compound, case, functional, remark, absolute vacuum-level difference between the two surfaces [eV]
"m-ZrO₂ (1̄11) slab in vacuum (P21/c, 5 cation layers)", surface loading of 1 HCl for every 44 Å² of each face, LDA on r²SCAN+rVV10 geometries, not checked against measurements; sensitive to the arrangement of H, 0.00
isolated slab with 8 metal-atom layers built from bulk P42/nmc HfO₂ in the (100) orientation, "reference cell for hkl: 3.6 × 3.6 × 5.2 Å, adsorbate loading per face: 1 HF per 37 Å²", LDA on r²SCAN+rVV10 geometries, not checked against measurements; it may have no barrier to the lower form; sensitive to the arrangement of H; only metastable, 0.01